Simulation summary

compound; space group; system; theory; remark; mean lattice thermal conductivity at 300 K by the Boltzmann equation in r2SCAN+U [W/(m K)]; lattice thermal conductivity in its worst direction at 300 K by the Boltzmann equation in r2SCAN+U [W/(m K)]; ratio of the best direction's lattice thermal conductivity to the worst's at 300 K by the Boltzmann equation in r2SCAN+U
CaZn7Ni8O16; R-3m; temperature: 300; Boltzmann equation in r2SCAN+U; without scattering by spins; 7.18; 7.11; 1.03